First-principles data

Ta3NbV2C6 (space group P4mm), neutral V vacancy (site 2 of 2), 48-atom cell / LDA / density of states within about 0.4 eV of the Fermi level 0.377 states/eV per atom
Ba3Mg6CuAg2In3 (space group Fmm2) / GGA-PBEsol / density of states within about 0.4 eV of the Fermi level 0.662 states/eV per atom
Ti3Sn (space group Pm-3n), neutral Ti-on-Sn antisite, 32-atom cell / v2-sregTM / density of states within about 0.4 eV of the Fermi level 1.458 states/eV per atom
MnIr2Al3 (space group P4/mmm, tetragonal) / GGA-PBEsol / density of states within about 0.4 eV of the Fermi level 0.415 states/eV per atom / spin polarisation near the Fermi level -61.49 % / largest spin moment on one atom 1.646 μB
MgCuSb (space group Cmc21), neutral Mg-on-Cu antisite, 24-atom cell / r²SCAN / density of states within about 0.4 eV of the Fermi level 0.177 states/eV per atom
W3Mo3Pt2 (space group P4mm) / HSE / density of states within about 0.4 eV of the Fermi level 0.630 states/eV per atom
La2ZnN2 (space group I4/mmm, tetragonal) / r²SCAN / density of states within about 0.4 eV of the Fermi level 0.328 states/eV per atom
Mo3S3I (space group R-3, rhombohedral) / vdW-DF-C09 / density of states within about 0.4 eV of the Fermi level 0.584 states/eV per atom
AuTeSe (space group P2/c, monoclinic), neutral Au on the Se site, supercell size: 24 atoms / r²SCAN / density of states within about 0.4 eV of the Fermi level 0.292 states/eV per atom
Ge5Si2C (space group Cmm2, orthorhombic), neutral C vacancy, supercell size: 32 atoms / r²SCAN (remark: doubtful: a label or description may not fit the structure that was computed) / density of states within about 0.4 eV of the Fermi level 0.171 states/eV per atom
Ge3Si7C2 (space group P3m1, trigonal), neutral Ge on the Si site (site 1 of 7), supercell size: 36 atoms / GFN1-xTB (tight binding) / density of states within about 0.4 eV of the Fermi level 0.140 states/eV per atom
La2Ir4AlSn3 (space group P-4m2, tetragonal), Ge replacing Al, 1/4 substitution / GGA-PBEsol / density of states within about 0.4 eV of the Fermi level 0.608 states/eV per atom